Simulation summary

According to PBE+SOC, a sheet of 2H-NbS2 in P63/mmc (4 layers) has a density of states within about 0.2 eV of the Fermi energy of 0.852 states/eV per atom.
At the PBE+D3(BJ) level, a neutral V vacancy (9-fold site) in β-V2O5 in P21/m (28-atom cell) shows a maximum atomic displacement in the host lattice of 1.023 Å.
According to GLLB-SC, a 2D sheet of Hf3S4Se2 has a calculated max. energy gap near EF of 1.637 eV and a calculated energy of the lowest unoccupied state relative to the highest occupied state of 1.637 eV.
According to PBE, Al4PAs2Sb in P-42m has an elastic stiffness coefficient c33 of 100.1 GPa, an elastic stiffness coefficient c44 of 48.26 GPa, a maximum phonon frequency at Γ (simulation cell) of 382.7 cm⁻¹, a Poisson's ratio νH in the Hill approximation of 0.256, an estimated Vickers hardness (empirical correlation) of 5.704 GPa and a longitudinal sound velocity vl (polycrystalline) of 5.742 km/s.
At the mBJ level, Zr substituting for Ta in ferroelectric LiTaO3 in R3c (1 in 8) shows a net spin magnetisation per cell of 1 Bohr magnetons and a max. atomic spin moment ms of 0.170 Bohr magnetons.
According to PBEsol, Cu3Au-type Pt3Mn (1 1 1) (8.9 Å thick film) has a surface energy per unit area of 2.0 J/m^2.
According to PBE, a neutral H interstitial (H_i) in Cd5Cu2 in P63/mmc (supercell of 28 atoms) has a maximum atomic displacement in the host lattice of 0.203 Å.
At the PBE level, the (110) surface of MgPb in P4/mmm (7.8 Å film) shows an average distance from each atom to its closest neighbor of 3.219 Å, a geometric slab thickness excluding atomic radii of 5.200 Å and a minimum nearest-neighbour distance of 3.197 Å.
According to PBEsol, Ti2HfSrBa2O9 in Cmmm (remark: doubtful) has a hole effective mass (harmonic mean over directions) of 1.196 mₑ.
At the LDA level, ordered Ge0.125Si0.875 (0 1 0) in Cmm2 (14.2 Å film with H-terminated surfaces) shows a calculated E_gap of 0.4 eV.
At the PBEsol level, F substituting for O in ZrO2 in P42/nmc (1 in 16) shows an a of 3.607 Å, a c-axis length of 5.141 Å, an average distance from the dopant site to its 2 nearest neighbors of 2.167 Å and a per-atom volume change ΔV/V0 of 0.436 %.
According to r2SCAN, Sn substituting for Bi (SnBi) in zincblende gallium bismuthide (substitution level 1/16) has a density of states within about 0.4 eV of the Fermi energy of 0.172 states/eV per atom.
According to HSE06, Bi substituting for Sn (BiSn) in SnK2As2 in C2/c (substitution level 1/6) (remark: doubtful) has a calculated max. energy gap near EF of 0.605 eV.
According to PET-OMat-S+D3(BJ) (machine-learned potential), a neutral In vacancy (site 5 of 5) in In5NP2As2 in Cm (30-atom cell, from the pure elements) has an energy of formation of 3.4 eV.
According to PBE, a 2D sheet of Mo2W2Te7Se (remark: doubtful) has a workfunction of 4.5 eV.
At the rev-vdW-DF2 level, a 2D sheet of SnTaS4 in P2/m (2 monolayers) shows a density of states within about 0.2 eV of the Fermi energy of 0.397 states/eV per atom.